{"formula": "PZT 50/50", "sg": "#160", "case": "lead-site palladium (Pd_Pb), Wyckoff 3a site, 9-fold coordinated by O, mean neighbour distance 2.77 Å", "xc": "DD-RSH-CAM", "distance between Pd and its nearest neighbor O in the -1 charge state [angstrom]": 2.20, "Δr(Pd) from the lattice site, q = -1 [angstrom]": 1.38, "distance between Pd and its nearest neighbor O in the -2 charge state [angstrom]": 2.15, "Δr(Pd) from the lattice site, q = -2 [angstrom]": 1.37}
{"formula": "tetragonal germanium dioxide", "case": "germanium-site palladium (Pd_Ge)", "xc": "DD-RSH-CAM", "remark": "this charge state isn't settled", "distance between Pd and its nearest neighbor O in the +2 charge state [angstrom]": 1.88, "Δr(Pd) from the lattice site, q = +2 [angstrom]": 0.18}